compound; space group; functional; hyperbolic bandwidth [eV]; average interband contribution to Im(ε) in the 800–2500 nm range
Ca6PtZn5; Cmmm, orthorhombic; r²SCAN; 0.00; 16
TiNbB4; P6/mmm, hexagonal; r²SCAN; 0.00; 26
Sr2Ir2Zn3Ga; Cm, monoclinic; r²SCAN; 0.00; 31
Y3Cu4Zn4; Immm, orthorhombic; r²SCAN; 0.00; 41
CaMgAg4Al2; R-3m, rhombohedral; r²SCAN; 0.00; 28
Ta3Nb8; C2/m, monoclinic; r²SCAN; 0.00; 13
Ag2Ga3; C2/c, monoclinic; r²SCAN; 0.00; 67
MgPt4Zn2Ge; P4/mmm, tetragonal; r²SCAN; 0.00; 25